Simulation summary

1. reduced-density amorphous SiO₂, one He atom, transition state at a single cell's bottleneck: centre to nearest atom of the empty glass 2.83 Å, shortest guest–glass separation He···O 2.85 Å: r2SCAN+rVV10 (remark: the glass is a bond-switching model; what the saddle joins is unconfirmed) ω_harm of the guest (highest mode, fixed host) 150 1/cm
2. vitreous Si₃N₄, one Ar atom, guest at the transition state, in the ring of 5 Si and 5 N forming one cell's bottleneck, centered 2.03 Å from the nearest atom of the guest-free glass, with a closest Ar–Si contact of 2.40 Å: r2SCAN+rVV10 (remark: a learned potential made the glass; bonds of the glass change) ω_harm of the guest (highest mode, fixed host) 360 1/cm, harmonic wavenumber ν̃ of the 2nd highest guest mode in a rigid glass matrix 310 1/cm
3. a-Si:H with 10 at.% H (H₁₂Si₁₀₈ model), one H2O molecule, site of lowest insertion energy in one supercell, nearest atom of the unperturbed glass 2.31 Å from its center, tightest contact H–H 1.94 Å, thermal motion neglected: r2SCAN+rVV10 (remark: a learned potential made the glass; for the intact gas, which may also react with the glass) ω_harm of the guest (highest mode, fixed host) 3800 1/cm, harmonic wavenumber ν̃ of the 2nd highest guest mode in a rigid glass matrix 3700 1/cm, 3rd highest harmonic frequency from the guest-only partial Hessian 1580 1/cm, 4th largest harmonic wavenumber of the guest species with the host immobilized 280 1/cm, 5th largest harmonic wavenumber of the guest species with the host immobilized 260 1/cm, 6th largest harmonic wavenumber of the guest species with the host immobilized 190 1/cm
4. organosilicate glass (SiCOH) with one methyl group to three Si (modelled as Si30C10O55H30), one HCl molecule, at one cell's bottleneck, centred 1.13 Å from the nearest atom of the undisturbed glass, closest contact H to O 1.73 Å, at the transition state: r2SCAN+rVV10 (remark: the glass is a bond-switching model; the top is approximate, as no saddle converged) ω_harm of the guest (highest mode, fixed host) 2560 1/cm, harmonic wavenumber ν̃ of the 2nd highest guest mode in a rigid glass matrix 580 1/cm, 3rd highest harmonic frequency from the guest-only partial Hessian 440 1/cm, 4th largest harmonic wavenumber of the guest species with the host immobilized 180 1/cm, 5th largest harmonic wavenumber of the guest species with the host immobilized 90 1/cm
5. H-free a-SiO_xC_y with 9 at.% C (cell composition Si₄₂C₁₀O₆₄), one Ar atom, TS geometry at one supercell's bottleneck, ringed by 7 Si and 7 O atoms and centred 2.26 Å from the nearest atom of the empty host, with a closest Ar–O contact of 2.60 Å: r2SCAN+rVV10 (remark: the glass is a bond-switching model) ω_harm of the guest (highest mode, fixed host) 250 1/cm, harmonic wavenumber ν̃ of the 2nd highest guest mode in a rigid glass matrix 170 1/cm
6. phosphosilicate glass (PSG) with P:Si = 1:8 (Si₃₂P₄O₇₄ model), one CH4 molecule, energetically preferred site in one glass model, centered 3.07 Å from the nearest atom of the unperturbed network, closest approach H–O at 2.73 Å, guest at rest: r2SCAN+rVV10 (remark: the glass is a bond-switching model) ω_harm of the guest (highest mode, fixed host) 3140 1/cm, harmonic wavenumber ν̃ of the 2nd highest guest mode in a rigid glass matrix 3130 1/cm, 3rd highest harmonic frequency from the guest-only partial Hessian 3130 1/cm, 4th largest harmonic wavenumber of the guest species with the host immobilized 3010 1/cm, 5th largest harmonic wavenumber of the guest species with the host immobilized 1540 1/cm, 6th largest harmonic wavenumber of the guest species with the host immobilized 1540 1/cm
7. vitreous Si₄O₅N₂, one H2O molecule, diffusion-path bottleneck for a single cell, surrounding ring of 8 Si, 4 N and 4 O, nearest atom of the undisturbed glass 1.59 Å from the centre, closest gas–glass pair H–O at 1.38 Å, evaluated at the transition state: r2SCAN+rVV10 (remark: a learned potential made the glass; for the intact gas, which may also react with the glass) ω_harm of the guest (highest mode, fixed host) 3410 1/cm, harmonic wavenumber ν̃ of the 2nd highest guest mode in a rigid glass matrix 2750 1/cm, 3rd highest harmonic frequency from the guest-only partial Hessian 1660 1/cm, 4th largest harmonic wavenumber of the guest species with the host immobilized 1180 1/cm, 5th largest harmonic wavenumber of the guest species with the host immobilized 850 1/cm, 6th largest harmonic wavenumber of the guest species with the host immobilized 730 1/cm
8. hydrogenated amorphous silicon nitride (SiN:H) with 20% H (modelled as Si44N62H26), one CO2 molecule, at one cell's lowest site, centred 2.26 Å from the nearest atom of the undisturbed glass, closest contact O to H 2.23 Å, at rest: r2SCAN+rVV10 (remark: the glass is a bond-switching model; for the intact gas, which may also react with the glass) 7th largest harmonic wavenumber of the guest species with the host immobilized 70 1/cm, 8th largest harmonic wavenumber of the guest species with the host immobilized 60 1/cm, 9th largest harmonic wavenumber of the guest species with the host immobilized 40 1/cm